Simulation summary

HSEsol run on RuNbSb half-Heusler, -3.6% biaxial strain in the (001) plane finished: computed minimum direct band gap = 2.017 eV